DFT results

Ca2PbSnPo3Te (space group Pmmm, no. 47) was studied in r2SCAN+rVV10, where its shear modulus equals 24 GPa and its Young's modulus equals 60 GPa.
Within r2SCAN+rVV10, LiAl(SO3)2·10H2O (space group P1, no. 1) is found to have a calculated band gap of 5.51 eV.
Sb2B3N3Te2Br2 (space group P321, no. 150) was studied in HSE06, where its calculated least direct gap equals 1.15 eV and its calculated band gap with spin-orbit coupling equals 0.90 eV.
The (111) surface of cubic Cs3Sb (space group Fm-3m) was studied in r2SCAN+rVV10, where its surface energy equals 0.24 J/m2.
MgIrAs2Se6 (space group P21, no. 4) was studied in r2SCAN+rVV10, where its energy above competing phases equals 81 meV/atom.
Within r²SCAN, Nb2Rh2B3 (space group Cm) is found to have a formation energy of -0.66 eV/atom.
Within r2SCAN+rVV10, RuInAs2 (space group P3m1, no. 156) is found to have a net magnetic moment of 0.00 μB/atom.
Within r2SCAN+U, Mg3Fe9O16 (space group P2, no. 3) is found to have a calculated least direct gap of 0.96 eV.
Within r2SCAN+rVV10, MnIrGe (space group Pnma, no. 62) is found to have a density of 11.80 g/cm³, an energy above competing phases of 11 meV/atom, a cohesive energy of 5.45 eV/atom and a states at Fermi level of 0.23 per eV per atom.
The (1 0 0) surface of Ca2SnS4 (space group C2/m, no. 12) was studied in r2SCAN+rVV10, where its ionization energy equals 5.67 eV.
Cu3ZnO4 (space group P42/mmc, no. 131) was studied in r2SCAN+rVV10, where its largest atomic moment equals 0.60 μB, its magnetisation equals 0.00 T and its lead of parallel spins over the best other order equals -32 meV per magnetic atom.
Rh2WO6 (space group P-31m, no. 162) was studied in r2SCANh, where its calculated band gap equals 0.91 eV.
W2RuSi3 (space group Pnma, no. 62) was studied in r²SCAN, where its net magnetic moment equals 0.00 μB/atom.
Within r²SCAN, Li4ZnTi8V4N17 (space group I4/m) is found to have a largest atomic moment of 0.57 μB, a magnetisation of 0.00 T, a size of the spin polarisation at Fermi level of 0.00 % and a lead of parallel spins over the best other order of -26.8 meV per magnetic atom.
Ag2GaAlO4 (space group R-3m, no. 166) was studied in r²SCAN, where its formation energy equals -1.68 eV/atom.
BiWO4 (space group P21) was studied in r2SCAN+U, where its formation energy equals -1.87 eV/atom.
Within r2SCAN+U, MnAlBO5 (space group P-1) is found to have a formation energy of -2.51 eV/atom.
Within r²SCAN, Pd2AuGaO5 (space group P2/m, no. 10) is found to have a formation energy of -0.77 eV/atom.
β-BiFeO3 (space group Pnma, no. 62) was studied in HSE06, where its formation energy equals -1.39 eV/atom.
CaHgGe (space group Pnma, no. 62) (start: HSE06) was studied in G0W0 from HSE06 with spin-orbit coupling, where its margin of the class by G0W0 equals 0.16 eV, its inversion energy by G0W0 (negative if inverted) equals -0.16 eV and its lasting inversion energy by G0W0 equals -0.16 eV.
Within HSE06, Li4IrO4 (space group P2/c) is found to have a calculated band gap of 1.31 eV.
BeAlMoO4 (space group Pnma) was studied in r2SCAN+U, where its largest atomic moment equals 1.76 μB, its magnetisation equals 0.00 T and its lead of parallel spins over the best other order equals -16 meV per magnetic atom.
Within r2SCAN+rVV10, Nb2SeS2 (space group C2, no. 5) is found to have a net magnetic moment of 0.00 μB/atom.
In3AsS6 (space group P41212, no. 92) was studied in r2SCAN+rVV10, where its net magnetic moment equals 0.00 μB/atom.